Calculated properties

## monoclinic Ir4Pt2CoNiSi8 (Cm)
r2SCAN meta-GGA results
remark: doubtful: it includes the strain energy of another functional's geometry
mixing enthalpy with respect to Pm Ir2PtNiSi4 and Pm Ir2PtCoSi4: -9.045 meV per atom